Compound, Symmetry, Theory, Result
La2Co3IrP4, "P-4m2, tetragonal", r²SCAN + SOC, magnetocrystalline anisotropy constant 1.39 MJ/m³; magnetic anisotropy ΔE 1.3 meV per magnetic atom
FeCo7, "Cmmm, orthorhombic", r²SCAN + SOC, magnetocrystalline anisotropy constant 0.15 MJ/m³; magnetic anisotropy ΔE 0.010 meV per magnetic atom; anisotropy field B_a 0.18 T; hardness parameter κ 0.21; theoretical limit of the magnetic energy product (BH)_max 273 kJ/m³
MnPd5Sb, "P4/mmm, tetragonal", r²SCAN + SOC, magnetocrystalline anisotropy constant -0.097 MJ/m³; magnetic anisotropy ΔE -0.071 meV per magnetic atom
MoFe4, "I4/mmm, tetragonal", r²SCAN + SOC, magnetocrystalline anisotropy constant -0.094 MJ/m³; magnetic anisotropy ΔE -0.0091 meV per magnetic atom
CrIr5, "Cmmm, orthorhombic", r²SCAN + SOC, magnetocrystalline anisotropy constant 5.18 MJ/m³; magnetic anisotropy ΔE 2.7 meV per magnetic atom
TaMnB2, Pnma, r²SCAN + SOC, magnetocrystalline anisotropy constant 0.075 MJ/m³; magnetic anisotropy ΔE 0.018 meV per magnetic atom
V6CrNi, "Cmmm, orthorhombic", r²SCAN + SOC, magnetocrystalline anisotropy constant 0.10 MJ/m³; magnetic anisotropy ΔE 0.064 meV per magnetic atom; spin magnetization 0.05 T
HfFeSb, "P-62m, hexagonal", r²SCAN + SOC, magnetocrystalline anisotropy constant 0.036 MJ/m³; magnetic anisotropy ΔE 0.012 meV per magnetic atom
VMn3Ir12, "P4/mmm, tetragonal", r²SCAN + SOC, magnetocrystalline anisotropy constant 0.21 MJ/m³; magnetic anisotropy ΔE 0.096 meV per magnetic atom
Na2Fe(SO4)F3, "P21/m, monoclinic", r²SCAN + SOC, magnetocrystalline anisotropy constant 0.031 MJ/m³; magnetic anisotropy ΔE 0.026 meV per magnetic atom
MnB4, "Pnnm, orthorhombic", r²SCAN + SOC, magnetocrystalline anisotropy constant 0.020 MJ/m³; magnetic anisotropy ΔE 0.0045 meV per magnetic atom
NbCoIr, P63/mmc, r²SCAN + SOC, magnetocrystalline anisotropy constant 2.30 MJ/m³; magnetic anisotropy ΔE 0.60 meV per magnetic atom
CoPdB, "Fdd2, orthorhombic", r²SCAN + SOC, magnetocrystalline anisotropy constant 0.11 MJ/m³; magnetic anisotropy ΔE 0.021 meV per magnetic atom; anisotropy field B_a 1.2 T; hardness parameter κ 1.66; theoretical limit of the magnetic energy product (BH)_max 10 kJ/m³
GeV4Se4S4, "F-43m, cubic", r²SCAN + SOC, magnetocrystalline anisotropy constant 0.043 MJ/m³; magnetic anisotropy ΔE 0.018 meV per magnetic atom
CoHf3S6, R-3, r²SCAN + SOC, magnetocrystalline anisotropy constant 0.25 MJ/m³; magnetic anisotropy ΔE 0.30 meV per magnetic atom
MnCo5, C2/m, r²SCAN + SOC, magnetocrystalline anisotropy constant 0.62 MJ/m³; magnetic anisotropy ΔE 0.044 meV per magnetic atom; anisotropy field B_a 0.71 T; hardness parameter κ 0.40; theoretical limit of the magnetic energy product (BH)_max 842 kJ/m³